Crystal & Symmetry & Case & Theory & Remark & Result \\
\hline
diffusion of the substitutional Cl–V_Rh complex along the [1-10]-axis Σ3 (112) symmetric tilt grain boundary of RhAl (CsCl type) & - & - & r2SCAN meta-GGA & not checked against measurements & migration energy barrier in the [1-10] direction 4.32 eV \\
diffusion of the pair of substitutional Ni and a vacancy on Ti sites along the (131) twin boundary in C54 TiSi2 & - & with a the shortest axis and c the longest & RPBE & not checked against measurements; a path might leave an antisite behind; a lower path may exist & migration energy barrier in the [10-1] direction 3.25 eV; E$_{a}$ for in-plane migration perpendicular to [10-1] 4.02 eV; lowest-direction migration energy relative to bulk -0.49 eV; migration barrier in the easiest direction minus the bulk's, plus the segregation energy -1.83 eV \\
Al$_{3}$Ni$_{2}$ & No. 164 & Cu diffusion by exchange with a vacancy, occupying the Al lattice site, associated with a missing Al atom & PBEsol on r²SCAN geometries & not checked against measurements; activation energies built on it missed their lab check & migration barrier within the (001) plane 1.32 eV; upper bound on the 3D migration barrier 1.42 eV; highest saddle-point energy for solute jumps, relative to the most stable solute–vacancy pair 1.33 eV \\
tungsten (W) & No. 229 & Hf diffusion by exchange with a vacancy, occupying the W lattice site, associated with a missing W atom & r2SCAN meta-GGA & not checked against measurements & activation energy for migration in three dimensions 1.91 eV; highest saddle-point energy for solute jumps, relative to the most stable solute–vacancy pair 1.17 eV; binding energy of the solute–vacancy pair (positive values mean binding) 0.11 eV \\
diffusion of the pair of substitutional Si and a vacancy on Ti sites along the Σ5 (310)[001] symmetric tilt grain boundary in rock-salt TiN & - & - & r2SCAN meta-GGA & not checked against measurements & migration energy barrier in the [001] direction 3.19 eV; migration energy barrier in the [1-30] direction 3.10 eV; lowest-direction migration energy relative to bulk -0.61 eV; migration barrier in the easiest direction minus the bulk's, plus the segregation energy -1.84 eV \\
RuSi & Pm-3m & Ge migration by the interstitial mechanism & RPBE on r²SCAN geometries & not checked against measurements & migration barrier within the (100) plane 0.83 eV; activation energy for migration in three dimensions 0.83 eV; formation energy of the highest transition state for Ge migration, referenced to bulk Ge 7.73 eV; energy of the true interstitial relative to the lowest-energy configuration, in which it occupies a host site 0.62 eV; diffusion barrier between interstitial sites, excluding paths that rest on a host atom's site 0.38 eV \\
N$_{3}$Ta$_{4}$ & No. 139 & interstitial Sb ($\mathrm{Sb_{i}}$) diffusion, defect rock salt, vacancies ordered & r2SCAN meta-GGA & not checked against measurements; the ideal crystal is unstable in this method; a lower path may be missing & migration barrier within the (001) plane 4.10 eV; upper bound on the 3D migration barrier 4.88 eV; formation energy of the highest transition state for Sb migration, referenced to bulk Sb 12.26 eV \\
cubic Y2O3 & Ia-3 & In migration by the interstitial mechanism, path: the lowest for long-range travel, charge +3 & r2SCAN meta-GGA & not checked against measurements & migration barrier E$_{m}$ 1.47 eV; migration volume (positive if pressure raises the barrier) 6.1 Å³; strain derivative of the migration barrier for biaxial strain in the (001) plane (tensile positive), minimum over orientations -242 meV/%; maximum ∂E$_{m}$/∂ε$_{biax}$ over orientations, (001) plane, tensile strain positive 61 meV/%; min. dE_m/dε over orientations (uniaxial stress ∥ [110], tensile ε > 0) -189 meV/%; highest change in migration barrier per unit tensile strain over all orientations, uniaxial stress along [110] 73 meV/% \\
diffusion of the pair of substitutional S and a vacancy on Ni sites along the (101) twin boundary in MnP-type NiSi & - & - & RPBE & not checked against measurements; a lower path may exist & migration energy barrier in the [010] direction 1.77 eV; migration energy barrier in the [-101] direction 1.85 eV; lowest-direction migration energy relative to bulk -0.06 eV; migration barrier in the easiest direction minus the bulk's, plus the segregation energy -1.54 eV \\
tungsten disilicide (WSi$_{2}$) & No. 139 & Hf diffusion by exchange with a vacancy, occupying the W lattice site, associated with a missing W atom & RPBE on r²SCAN geometries & not checked against measurements; an upper bound; activation energies built on it missed their lab check & migration barrier within the (001) plane 6.43 eV; upper bound on the 3D migration barrier 9.06 eV; highest saddle-point energy for solute jumps, relative to the most stable solute–vacancy pair 4.72 eV \\
aluminum (Al) & No. 225 & Fe diffusion by exchange with a vacancy, occupying the Al lattice site, associated with a missing Al atom & PBEsol on r²SCAN geometries & not checked against measurements & activation energy for migration in three dimensions 1.36 eV; highest saddle-point energy for solute jumps, relative to the most stable solute–vacancy pair 1.36 eV; binding energy of the solute–vacancy pair (positive values mean binding) 0.01 eV \\
grain-boundary diffusion of interstitial O along the Σ5 (210)[001] STGB of CsCl-type RuAl & - & - & DFT (PBEsol) & not checked against measurements & migration energy barrier in the [001] direction 0.28 eV; migration energy barrier in the [1-20] direction 1.65 eV; lowest-direction migration energy relative to bulk -1.10 eV; migration barrier in the easiest direction minus the bulk's, plus the segregation energy -1.96 eV \\
rutile SnO2 & P42/mnm & S migration by the interstitial mechanism, path: the lowest for long-range travel along one line, charge +2 & HSE06 hybrid DFT & not checked against measurements & migration barrier E$_{m}$ 1.42 eV \\
rutile GeO2 & P42/mnm & Zn migration by the interstitial mechanism, path: the lowest for long-range travel along one line, charge +2 & r2SCAN meta-GGA & not checked against measurements & migration barrier E$_{m}$ 0.06 eV; migration volume (positive if pressure raises the barrier) 0.2 Å³; dE_m/dε for in-plane biaxial strain, (001) plane (ε > 0 in tension) 0 meV/%; strain derivative of the migration barrier for uniaxial stress along [100] (tensile strain positive) 0 meV/% \\
molybdenum monocarbide (MoC) & No. 187 & Re diffusion by exchange with a vacancy, occupying the Mo lattice site, associated with a missing Mo atom & optB86b-vdW on r²SCAN geometries & not checked against measurements; a structure wasn't relaxed in its final electronic state; activation energies built on it missed their lab check & diffusion barrier along [001] 3.35 eV; upper bound on the 3D migration barrier 4.05 eV; highest saddle-point energy for solute jumps, relative to the most stable solute–vacancy pair 3.35 eV \\
N$_{3}$Nb$_{4}$ & No. 139 & interstitial Li ($\mathrm{Li_{i}}$) diffusion & optB86b-vdW on r²SCAN geometries & not checked against measurements & migration barrier within the (001) plane 1.76 eV; activation energy for migration in three dimensions 2.26 eV; formation energy of the highest transition state for Li migration, referenced to bulk Li 4.99 eV \\